DFT results

According to r2SCAN, the copper magnesium oxide CuMgO2 (C2/m) has an energy gain ΔE of the spin-spiral (SS) state vs. the lowest collinear state of 0.2 meV per magnetic atom.
At the r2SCAN+U level, V3O7 (trivanadium heptoxide) (C2/c) shows an energy gain ΔE of the spin-spiral (SS) state vs. the lowest collinear state of 0.0 meV per magnetic atom, a canting angle from collinear alignment of the spin spiral's closest spins that rotate relative to each other of 0.00 degrees and a turn angle per unit length of the magnetic spiral of 0 ° per nm.
At the r2SCAN level, the manganese scandium oxide MnScO3 (R3m) shows an energy gain ΔE of the spin-spiral (SS) state vs. the lowest collinear state of 8.5 meV per magnetic atom, a turn angle per unit length of the magnetic spiral of 359 ° per nm, a spin-spiral period of 10 Å and a canting angle from collinear alignment of the spin spiral's closest spins that rotate relative to each other of 60 degrees.
According to r2SCAN, the barium hafnium iridium oxide Ba4HfIr2O12 (R-3m) has an energy gain ΔE of the spin-spiral (SS) state vs. the lowest collinear state of 1.7 meV per magnetic atom, a turn angle per unit length of the magnetic spiral of 230 ° per nm, a spin-spiral period of 16 Å and a canting angle from collinear alignment of the spin spiral's closest spins that rotate relative to each other of 66 degrees.
At the r2SCAN+rVV10 level, Li2MnSn2Ta4S9 (R3m) shows an energy gain ΔE of the spin-spiral (SS) state vs. the lowest collinear state of 38.1 meV per magnetic atom, a turn angle per unit length of the magnetic spiral of 358 ° per nm, a spin-spiral period of 10 Å and a canting angle from collinear alignment of the spin spiral's closest spins that rotate relative to each other of 60 degrees.
At the r2SCAN+U level, the calcium nickel oxide CaNiO2 (C2/c) shows an energy gain ΔE of the spin-spiral (SS) state vs. the lowest collinear state of 0.7 meV per magnetic atom, a turn angle per unit length of the magnetic spiral of 112 ° per nm, a spin-spiral period of 32 Å and a canting angle from collinear alignment of the spin spiral's closest spins that rotate relative to each other of 66 degrees.
According to r2SCAN, Mn2CrTeS2 (Ibam) has an energy gain ΔE of the spin-spiral (SS) state vs. the lowest collinear state of 4.3 meV per magnetic atom, a turn angle per unit length of the magnetic spiral of 372 ° per nm, a spin-spiral period of 10 Å and a canting angle from collinear alignment of the spin spiral's closest spins that rotate relative to each other of 15 degrees.
At the r2SCAN+U level, the iron molybdenum fluoride FeMoF6 (Imma) shows an energy gain ΔE of the spin-spiral (SS) state vs. the lowest collinear state of 2.2 meV per magnetic atom, a turn angle per unit length of the magnetic spiral of 255 ° per nm, a spin-spiral period of 14 Å and a canting angle from collinear alignment of the spin spiral's closest spins that rotate relative to each other of 85 degrees.
At the r2SCAN+rVV10 level, the magnesium ruthenium oxide MgRu2O6 (Pbcn) shows an energy gain ΔE of the spin-spiral (SS) state vs. the lowest collinear state of 0.0 meV per magnetic atom, a turn angle per unit length of the magnetic spiral of 0 ° per nm, a canting angle from collinear alignment of the spin spiral's closest spins that rotate relative to each other of 0.00 degrees and a share of the cost of twisting the spins removed by exchange frustration of 45 %.
At the r2SCAN level, K2CrMnH7 (Pca21) shows an energy gain ΔE of the spin-spiral (SS) state vs. the lowest collinear state of 0.0 meV per magnetic atom, a turn angle per unit length of the magnetic spiral of 0 ° per nm and a canting angle from collinear alignment of the spin spiral's closest spins that rotate relative to each other of 0.00 degrees.
At the r2SCAN+rVV10 level, Y2PtGeRu2O12 (P312) shows an energy gain ΔE of the spin-spiral (SS) state vs. the lowest collinear state of 1.5 meV per magnetic atom, a turn angle per unit length of the magnetic spiral of 477 ° per nm, a spin-spiral period of 8 Å and a canting angle from collinear alignment of the spin spiral's closest spins that rotate relative to each other of 34 degrees.
According to r2SCAN+U, the iron tungsten oxide Fe2WO6 (R3m) has an energy gain ΔE of the spin-spiral (SS) state vs. the lowest collinear state of 12.8 meV per magnetic atom, a turn angle per unit length of the magnetic spiral of 358 ° per nm, a spin-spiral period of 10 Å and a canting angle from collinear alignment of the spin spiral's closest spins that rotate relative to each other of 61 degrees.